Calculated properties

LiMgGa (space group P4/nmm) by DFT-r2SCAN → ω$_{p}$,mid/ω$_{p}$,max (principal values) 1, planar-surface α$_{s}$ 28 %, daylight transmittance at a film thickness of 10 nm 19 %, localised surface plasmon Q factor (−ε$_{1}$/ε$_{2}$) for 300 nm light 1.38, reflectance at 300 nm 71 %, ΔR between polarizations at 300 nm 19 points
Hf3SnN (space group Cmcm), spin-orbit: if heavy by the Boltzmann equation for a metal (r²SCAN, scaled by Ziman's formula, with PBEsol's spin-orbit correction) → ρ$_{ph}$(77 K) from Ziman's formula (r2SCAN, with any SOC correction) 10.86 μΩ·cm
Co4Fe8Te3Se9 (space group Pm), gap: HSE06, wavelength: 193, period: 100, width: 30, height: 150 by r²SCAN with the gap of HSE06, with independent particles → n$_{film}$(193 nm) 2.19, thin-film extinction coefficient (k) at λ = 193 nm 1.09
TaNb4C4N (space group C2/m) by DFT-r2SCAN (remark: with spin-orbit coupling) → decomposition energy (negative if stable) 41 meV atom⁻¹